{"formula": "LiScTiO4", "sg": "Imma", "xc": "r2SCAN", "density [g/cm³]": 3.44, "cohesive energy [eV/atom]": 6.37}